First-principles data

trigonal Nb4S3Se4Te (#156)
functional: r²SCAN+D3(BJ)
calculated band gap E_g: 0.00 eV

tetragonal stannous fluoride
functional: PBE0@PBE
calculated E_g (direct): 5.547 eV